DFT results

| Formula | Space group | Case | Functional | Remark | Result |
|---|---|---|---|---|---|
| rutile titania | - | carbon substitutional on titanium, at the defect's most favorable μ limit | r2SCAN with HSE06 band edges | - | ΔHf (EF = E_VBM + Eg/2) 1.31 eV |
| Ba7Zr(BO3)6 | R-3 | Nb on Zr's site | r2SCAN with HSE06 band edges | further charges may be stable | E(0/+) - E_VBM 3.46 eV; E_CBM - E(0/+) 2.29 eV |
| ZrFeRhIn | F-43m | - | r2SCAN meta-GGA | - | formation energy relative to the convex hull 128 meV atom⁻¹; D(EF) 0.35 per eV per atom; Sommerfeld constant without mass enhancement 3.32 mJ/(mol K²) |
| HgCdSnSe4 | I-4 | - | r2SCAN+rVV10 | - | EFG Vzz (Hg) 2.54 ×10²¹ V/m²; Hg-site field-gradient asymmetry parameter 0.00; Hg NQCC (absolute value) 23.7 MHz; highest Hg NQR frequency 11.9 MHz |
| baddeleyite (zirconium oxide) | - | nitrogen–calcium complex (N_O–Ca_Zr) | HSE06 hybrid DFT | Ca_Zr–N_O(+5) may not be converged; shallow levels aren't counted | highest charge state in which the defect is stable 5 e |
| CrMnRuSi | I-4m2 | - | r2SCAN meta-GGA | - | plasma frequency ωp 3.60 eV; square root of the mean-square Fermi velocity 3.89 ×10⁵ m/s; ρ·λ 16.1 ×10⁻¹⁶ Ω m²; minimum unscreened plasma frequency 3.11 eV; plasma frequency along the direction where it is highest 4.43 eV; product of resistivity and electron mean free path along the most favourable axis 12.0 ×10⁻¹⁶ Ω m² |
| YAgAu | Cmcm | - | r2SCAN meta-GGA | - | EFG Vzz (Au) -13.7 ×10²¹ V/m²; Au-site field-gradient asymmetry parameter 0.43 |
| Zr8FeGa2 | C2/m | - | r2SCAN+SOC | - | magnetic anisotropy constant K 0.0068 MJ/m³; MAE 0.0097 meV per magnetic atom |
| YCuO3 | Pbcm | - | r2SCAN+SOC | The undoped crystal's own electrons and holes change the coefficient by 10 μV/K or more up to 10¹⁸ per cm³ at 900 K, and the second set's often at heavier doping and lower temperature too. Those values hang on the gap, and on giving electrons and holes the same relaxation time. r2SCAN usually makes a gap too narrow | intrinsic S at 600 K 186 μV/K |
| Sr4Mn3O10 | I4/mmm | - | r2SCAN+SOC | - | MAE 0.013 meV per magnetic atom |
| Cu5Au2 | C2/m | - | r2SCAN meta-GGA | - | EFG Vzz (Au) 3.28 ×10²¹ V/m²; Au-site field-gradient asymmetry parameter 0.10; Au NQCC (absolute value) 43.3 MHz; highest Au NQR frequency 21.7 MHz |
| FeRh5Ir2 | I4/mmm | 193Ir Mössbauer spectrum | r2SCAN meta-GGA | - | QS(Ir) 0.22 mm/s; EFG Vzz (Ir) 1.41 ×10²¹ V/m²; Ir-site field-gradient asymmetry parameter 0.00 |
| Y3Bi5O12 | I-43m | - | r2SCAN meta-GGA | - | polaron mass for electrons 4.6 m0 |
| Cd2OS | I-42d | - | HSE06+SOC | - | intrinsic S at T = 900 K (DOS scattering model) -722 μV/K |
| TiTaPt2 | P4/mmm | - | r2SCAN meta-GGA | - | Ta NQCC (absolute value) 86.5 MHz; highest Ta NQR frequency 18.5 MHz; EFG Vzz (Pt) -12.2 ×10²¹ V/m²; Pt-site field-gradient asymmetry parameter 0.13 |
| Co2CrAl | P4/mmm | - | r2SCAN+SOC | - | magnetic anisotropy constant K 0.43 MJ/m³; MAE 0.041 meV per magnetic atom; anisotropy field Ba 1.3 T; hardness parameter κ 0.90; theoretical maximum energy product 133 kJ/m³ |
| Hf3Cu4Ge2 | P-62m | neutral germanium vacancy, Ge-rich regime | r2SCAN meta-GGA | - | unrelaxed E_form 3.45 eV |
| Cu6AuAl2 | P-1 | - | r2SCAN meta-GGA | - | EFG Vzz (Au) 8.08 ×10²¹ V/m²; Au-site field-gradient asymmetry parameter 0.89; Au NQCC (absolute value) 107 MHz; highest Au NQR frequency 60.2 MHz |
| rhombohedral BaTiF6(10-10) on orthorhombic BiVO4(010) | - | - | r2SCAN+rVV10 with HSE06 band edges | this method missed its lab check | conduction band step from BiVO4 to BaTiF6 0.56 eV |
| Ba2SrAu | Cmcm | - | r2SCAN meta-GGA | - | EFG Vzz (Au) -20.2 ×10²¹ V/m²; Au-site field-gradient asymmetry parameter 0.73; Au NQCC (absolute value) 268 MHz; highest Au NQR frequency 145 MHz |
| K on InAlAs2(001) | - | - | r2SCAN meta-GGA | - | interface energy per unit area -0.26 J/m^2 |
| Na2Tl2OsO6 | C2/m | 189Os Mössbauer spectrum | r2SCAN meta-GGA | - | nuclear quadrupole coupling constant of osmium 6.16 mm/s; EFG Vzz (Os) 8.65 ×10²¹ V/m²; Os-site field-gradient asymmetry parameter 0.84 |
| La3PdCu3 | Imm2 | - | r2SCAN meta-GGA | - | net magnetic moment μ 0.00 Bohr magnetons per atom |
| HfPd on a-SiO2 | - | - | r2SCAN meta-GGA | a learned potential made the glass | unrelaxed interfacial separation energy per unit area 1.805 J/m^2 |
| K2PtP2 | Cmcm | - | r2SCAN+rVV10 shifted to the HSE06 gap | - | coefficient of direct absorption for 589 nm light 21 per μm |
| Sr7Hf(BO3)6 | R-3 | strontium-on-hafnium antisite defect, at the defect's most favorable μ limit | r2SCAN with HSE06 band edges | further charges may be stable | defect formation energy at the valence band maximum (q = -1) 3.86 eV; defect formation energy at the valence band maximum (q = -2) 5.94 eV |
| LaRhPtIn | P-3m1 | - | r2SCAN meta-GGA | - | EFG Vzz (Pt) 3.75 ×10²¹ V/m²; Pt-site field-gradient asymmetry parameter 0.00 |
| Y4CoGa3 | Pmm2 | - | r2SCAN+SOC | - | magnetic anisotropy constant K 0.19 MJ/m³; MAE 0.22 meV per magnetic atom |
| SrRhF6 | P-1 | - | HSE06 hybrid DFT | - | maximum absolute local magnetic moment on Rh (atomic-sphere integration) 0.62 μ_B |
| Pt4GaSn | P4/mmm | - | r2SCAN meta-GGA | - | EFG Vzz (Pt) 19.4 ×10²¹ V/m²; Pt-site field-gradient asymmetry parameter 0.26 |
| Cu2GaAlSe2S2 | C2 | - | r2SCAN meta-GGA | - | √⟨u_a²⟩ of Al at 298 K 0.092 Å; b-axis RMS displacement of Al at 298 K 0.090 Å; Al c-axis RMS displacement at 298 K 0.094 Å; √⟨u_a²⟩ of Se at 298 K 0.091 Å; b-axis RMS displacement of Se at 298 K 0.091 Å; Se c-axis RMS displacement at 298 K 0.092 Å |
| CaPtO3 | Cmcm | electrons | HSE06+SOC | - | thermoelectric power at 300 K and a carrier density of 1e+18 cm⁻³ -677 μV/K; thermoelectric power at 300 K and a carrier density of 1e+19 cm⁻³ -479 μV/K; thermoelectric power at 300 K and a carrier density of 1e+20 cm⁻³ -284 μV/K; thermoelectric power at 300 K and a carrier density of 1e+21 cm⁻³ -115 μV/K |